DFT results

With HSE06 hybrid DFT, we obtain for Mg on In's site in bixbyite In2O3 in Ia-3 (charge +1, spin 1, on the In site with 6 O at a mean 2.19 Å, about C1 symmetry, nucleus: O with 1 Mg at 2.06 Å and 2 In at 2.26 to 2.28 Å, 3.08 Å from the atom with the most spin) (remark: a lower, rearranged state exists) a ¹⁷O HFC principal value Aii (lowest in magnitude) of 26.2 MHz, a ¹⁷O principal hyperfine coupling constant (middle by magnitude) of 28.0 MHz, a largest-magnitude principal value of the ¹⁷O hyperfine tensor of -130 MHz and a core-polarization contribution to the ¹⁷O isotropic hyperfine coupling constant of 45.8 MHz.
Calculations on the F_i–H_i complex in monoclinic zirconium dioxide in P2_1/c, #14 (charge -1, spin 1/2, about C1 symmetry, nucleus: O with 4 Zr at 2.15 to 2.28 Å, 2.17 Å from the atom with the most spin) with HSE06 hybrid DFT (remark: this charge is never the stable one) yield a ¹⁷O HFC principal value Aii (lowest in magnitude) of 5.92 MHz, a ¹⁷O principal hyperfine coupling constant (middle by magnitude) of 8.14 MHz, a largest-magnitude principal value of the ¹⁷O hyperfine tensor of -11.6 MHz and a core-polarization contribution to the ¹⁷O isotropic hyperfine coupling constant of 3.02 MHz.
With HSE06 hybrid DFT, we obtain for C on O's site in alpha-Al2O3 in R-3c (charge 0, spin 1, about C2 symmetry, nucleus: O with 4 Al at 1.85 to 1.98 Å, 2.72 Å from the atom with the most spin, mean of 2 alike) a ¹⁷O HFC principal value Aii (lowest in magnitude) of -2.57 MHz, a ¹⁷O principal hyperfine coupling constant (middle by magnitude) of -2.70 MHz, a largest-magnitude principal value of the ¹⁷O hyperfine tensor of -10.7 MHz and a core-polarization contribution to the ¹⁷O isotropic hyperfine coupling constant of 1.92 MHz.
With HSE06 hybrid DFT, we obtain for Na_Ga in beta-gallium(III) oxide (charge -1, spin 1/2, on the Ga site with 6 O at a mean 2.00 Å, about C1 symmetry, nucleus: O with 3 Ga at 1.84 to 1.97 Å, 2.8 Å from the atom with the most spin) a ¹⁷O HFC principal value Aii (lowest in magnitude) of -3.78 MHz, a ¹⁷O principal hyperfine coupling constant (middle by magnitude) of -4.00 MHz, a largest-magnitude principal value of the ¹⁷O hyperfine tensor of -33.7 MHz and a core-polarization contribution to the ¹⁷O isotropic hyperfine coupling constant of 8.18 MHz.
With HSE06 hybrid DFT, we obtain for Al on Si's site in α-quartz SiO2 in P3221 (charge +1, spin 1, about C2 symmetry, nucleus: O with 2 Si at 1.59 to 1.64 Å, 2.55 Å from the atom with the most spin, mean of 2 alike) (remark: HSE06, which gave the structure, may spread the hole too far) a ¹⁷O HFC principal value Aii (lowest in magnitude) of 4.35 MHz, a ¹⁷O principal hyperfine coupling constant (middle by magnitude) of 4.48 MHz, a largest-magnitude principal value of the ¹⁷O hyperfine tensor of -13.3 MHz and a core-polarization contribution to the ¹⁷O isotropic hyperfine coupling constant of 4.84 MHz.
With HSE06 hybrid DFT, we obtain for a vacancy of Ti in tetragonal SrTiO3 in I4/mcm (charge -1, spin 1/2, about C1 symmetry, nucleus: O with 1 O at 1.32 Å, 1 Ti at 2.39 Å and 4 Sr at 2.74 to 2.84 Å, 1.32 Å from the atom with the most spin) (remark: this charge is never the stable one; the state is in doubt; some of the distortion may be the host's own) a ¹⁷O HFC principal value Aii (lowest in magnitude) of 33.5 MHz, a ¹⁷O principal hyperfine coupling constant (middle by magnitude) of 37.0 MHz, a largest-magnitude principal value of the ¹⁷O hyperfine tensor of -191 MHz and a core-polarization contribution to the ¹⁷O isotropic hyperfine coupling constant of 61.8 MHz.
Calculations on Sn on Zn's site next to a vacancy of Zn in wurtzite ZnO in P63mc (charge +2, spin 1, about Cs symmetry, nucleus: O with 3 Zn at 2.00 to 2.02 Å, with the most spin, mean of 2 alike) with HSE06 hybrid DFT yield a ¹⁷O HFC principal value Aii (lowest in magnitude) of 36.9 MHz, a ¹⁷O principal hyperfine coupling constant (middle by magnitude) of 37.1 MHz, a largest-magnitude principal value of the ¹⁷O hyperfine tensor of -154 MHz and a core-polarization contribution to the ¹⁷O isotropic hyperfine coupling constant of 55.0 MHz.
Calculations on interstitial Ga in InGaZnO4 in P2/m (Ga and Zn ordered in rows, charge +2, spin 1/2, about Cs symmetry, nucleus: O with 1 Zn at 2.04 Å and 3 In at 2.10 to 2.16 Å, 2.1 Å from the atom with the most spin, mean of 2 alike) with HSE06 hybrid DFT (remark: this charge is never the stable one) yield a ¹⁷O HFC principal value Aii (lowest in magnitude) of -61.7 MHz, a ¹⁷O principal hyperfine coupling constant (middle by magnitude) of -61.9 MHz, a largest-magnitude principal value of the ¹⁷O hyperfine tensor of -99.5 MHz and a core-polarization contribution to the ¹⁷O isotropic hyperfine coupling constant of 9.43 MHz.